When CdMg (R-3m, No. 166) is calculated with DFT-LDA, the bulk modulus B is 62 GPa. We ran MACE-MPA-0 (machine-learned potential) on FeBa$_{2}$F$_{6}$ (I4/mmm, No. 139) (remark: doubtful: it relaxed to a cell whose proportions differ from the given one's by over 8%) and found that its bulk modulus B is 55 GPa. We ran GGA-PBEsol on Sc$_{2}$SbTe (Pmmn, No. 59) (constrained to the Sc$_{2}$SbSe lattice) and found that its bulk modulus B is 105 GPa. We ran MACE-MPA-0 (machine-learned potential) on PtCoSn (C2/m) and found that its bulk modulus B is 163 GPa. We ran GFN1-xTB (tight binding) on ReNb$_{8}$ (I4/mmm, No. 139) and found that its bulk modulus B is 100 GPa. When Au$_{7}$CoSi$_{2}$ (I4/mmm, No. 139) is calculated with MACE-MPA-0 (machine-learned potential), the bulk modulus B is 117 GPa. We ran SevenNet-0 (machine-learned potential) on NiCo$_{2}$TiSi$_{4}$ (Pm, No. 6) and found that its bulk modulus B is 156 GPa. We ran EAM (force field) on Au$_{2}$Cu$_{7}$ (P-31m, No. 162) and found that its bulk modulus B is 114 GPa. When MnPbF6 (P-1) (on the lattice of MnSnF6) is calculated with GGA-PBEsol, the bulk modulus B is 8 GPa. When PdNi2SnIn6 (Pm) is calculated with SevenNet-0 (machine-learned potential) (remark: doubtful: it relaxed to a cell whose proportions differ from the given one's by over 8%), the bulk modulus B is 59 GPa. We ran r²SCAN on LuCuO2 (P63/mmc) and found that its bulk modulus B is 139 GPa. We ran r²SCAN on Co$_{2}$V (Immm, No. 71) (remark: doubtful) and found that its bulk modulus B is 199 GPa. We ran PET-OMat-S (machine-learned potential) on Fe6CoSi7 (P4/mmm) and found that its bulk modulus B is 230 GPa. We ran GGA-PBEsol on MgZn3S2Se2 (Pmm2) (on the lattice of CdZn3S2Se2) and found that its bulk modulus B is 60 GPa. When Ge$_{3}$Sn$_{8}$C (P3m1, No. 156) is calculated with GFN1-xTB (tight binding) (remark: doubtful: it relaxed to a cell whose proportions differ from the given one's by over 8%), the bulk modulus B is 71 GPa. We ran HSE on YCa$_{2}$Se$_{3}$ (P-3m1, No. 164) and found that its bulk modulus B is 61 GPa.